Simulation summary

| Crystal | Symmetry | Method | Bulk modulus K [GPa] |
|---|---|---|---|
| magnesium tin sulfide (MgSn18S41) | No. 1 | r2SCAN+rVV10 | 22 |
| cobalt palladium copper germanide (CoPd2CuGe2) | No. 12 | r²SCAN | 149 |